DFT results

corundum (alumina), N_{O}, charge 0, spin 1/2, about C2 symmetry, nucleus: Al with 6 O at 1.85 to 2.02 Å, 4.69 Å from the atom with the most spin, mean of 2 alike | PBEsol on HSE06 geometries | quadrupole coupling eQVzz/h of ²⁷Al: 2.55 MHz | net spin on the atom (in its Voronoi cell): 0.003 electrons